{"formula": "La(H2PO2)3·H2O", "sg": "P-1", "xc": "DFT (r2SCAN)", "bandgap (r2SCAN, SOC not included) [eV]": 5.78}
{"formula": "La2PtAu3Ga4 intermetallic", "sg": "P-4m2", "xc": "DFT (r2SCAN)", "ε_2^inter(0.5 eV)": 98, "ε_2^inter(0.75 eV)": 49, "ε_2^inter(1 eV)": 36, "ε_2^inter(1.25 eV)": 23, "ε_2^inter(1.5 eV)": 21, "ε_2^inter(2 eV)": 17}
{"formula": "K2(BF4)F2", "sg": "Cm", "xc": "DFT (r2SCAN)", "m*_DOS (electrons) [m_0]": 31, "effective density of states in the conduction band at 300 K [per cm³]": 4.4e+21, "m_h* [m_0]": 36, "hole density-of-states effective mass [m_0]": 19, "N_V (300 K) [per cm³]": 2e+21, "energy separation to the next valence band of the same spin [eV]": 0.01}
{"formula": "AlPSe", "sg": "C2/m", "xc": "hybrid DFT (HSE06)", "calculated minimum direct band gap [eV]": 1.46, "calculated SOC-corrected band gap [eV]": 1.38}
{"formula": "Rb3TlTe2", "sg": "Ibam", "xc": "r2SCAN + SOC", "hole-band spin splitting [meV]": 0.00, "valence-band linear Rashba/Dresselhaus spin-splitting coefficient [eV Å]": 0.00, "CB spin splitting [meV]": 0.00, "SOC-induced spin-splitting parameter α (conduction band) [eV Å]": 0.00}
{"formula": "V2FeNi intermetallic", "sg": "P4/mmm", "xc": "DFT (r2SCAN)", "unscreened free-carrier plasma energy ħω_p [eV]": 5.05, "minimum unscreened ħω_p over polarizations [eV]": 4.79, "energy of the lowest-lying plasmon [eV]": 15.44, "solar absorptivity of the opaque material [%]": 40, "T_lum (film thickness 10 nm) [%]": 20, "bandwidth of hyperbolic dispersion [eV]": 0.00}
{"formula": "SrCa2F7", "sg": "Cm", "xc": "DFT (r2SCAN)", "F–F nearest-neighbor distance [Å]": 2.16, "NN Ca–F separation [Å]": 2.29, "NN Sr–F separation [Å]": 2.44}
{"formula": "CoPt6Zn5 intermetallic", "sg": "Immm", "xc": "DFT (r2SCAN)", "magnetic moment [μB/atom]": 0.00}
{"formula": "Lu2Si2O7", "sg": "P43212", "xc": "DFT (r2SCAN)", "K_0 [GPa]": 171}
{"formula": "NbPd5Zn", "sg": "P4/mmm", "xc": "DFT (r2SCAN)", "ε_1 at 633 nm": 15, "imaginary part of the relative permittivity at 633 nm": 48}
{"formula": "Gd5C6Cl3", "sg": "C2/m", "xc": "DFT (r2SCAN)", "5d orbital population per Gd atom (occupied states)": 1.8, "centroid of the occupied Gd 5d PDOS (E_F = 0) [eV]": -3.93, "4f orbital population per Gd atom (occupied states)": 7.1, "centroid of the occupied Gd 4f PDOS (E_F = 0) [eV]": -5.42, "2p orbital population per C atom (occupied states)": 3.1, "3p orbital population per Cl atom (occupied states)": 5.4}
{"formula": "Sr2Ag6InGa", "sg": "C2/m", "xc": "DFT (r2SCAN)", "average partial charge on strontium by Bader partitioning [e]": 1.44, "average partial charge on silver by Bader partitioning [e]": -0.47, "average partial charge on indium by Bader partitioning [e]": -0.08, "average partial charge on gallium by Bader partitioning [e]": -0.01}
{"formula": "Mg2TiIr2", "sg": "Cmmm", "xc": "DFT (r2SCAN)", "perceptual lightness L*": 81, "CIELAB red-green coordinate a*": 0.00, "colour coordinate b*": 4, "CIELAB chroma C*": 4}
{"formula": "lithium gallium chromium selenide LiGaCr4Se8", "sg": "F-43m", "xc": "DFT (r2SCAN)", "main component V_zz of the EFG tensor at Li [×10²¹ V/m²]": 0.00, "main component V_zz of the EFG tensor at Ga [×10²¹ V/m²]": 0.00, "main component V_zz of the EFG tensor at Cr [×10²¹ V/m²]": -0.93, "electric field gradient asymmetry η at the chromium nucleus": 0.00, "magnitude of the Cr quadrupole coupling constant [MHz]": 3.37, "highest-frequency Cr NQR line [MHz]": 1.69}
{"formula": "indium oxide In3O4", "sg": "Fd-3m", "xc": "hybrid DFT (HSE06)", "calculated bandgap [eV]": 0.00}
{"formula": "yttrium hafnium zirconium nitride YHf2Zr3N6", "sg": "C2/m", "xc": "DFT (r2SCAN)", "perceptual lightness L*": 95, "CIELAB red-green coordinate a*": -7, "colour coordinate b*": 23, "CIELAB chroma C*": 24}